First-principles data

1. beta-Ga2O3, Zr-Zn pair (Zr_Ga–Zn_Ga), charge +1, spin 1/2, on the Ga site with 4 O at a mean 1.84 Å and the Ga site with 6 O at a mean 2.00 Å, about C1 symmetry, nucleus: Ga with 4 O at 1.83 to 1.87 Å, 3.19 Å from the atom with the most spin: PBEsol on HSE06 geometries e²qQ/h for ⁶⁹Ga 18.7 MHz, spin density integrated over the atom's Voronoi cell -0.002 electrons
2. wurtzite GaN, vacancy-Cd pair (V_N–Cd_Ga), charge +1, spin 1/2, about Cs symmetry, nucleus: Ga with 3 N at 1.89 to 1.90 Å, 3.18 Å from the atom with the most spin, mean of 2 alike: hybrid DFT (HSE06) (remark: this charge is never the stable one) e²qQ/h for ⁶⁹Ga 81.3 MHz, asymmetry of the EFG tensor 0.03, spin density integrated over the atom's Voronoi cell 0.149 electrons, l = 0 projected spin population in the atom's PAW sphere 0.004 electrons, p-orbital spin population in the atom's PAW sphere 0.040 electrons, d-projected spin magnetization within the atom's PAW sphere 0.008 electrons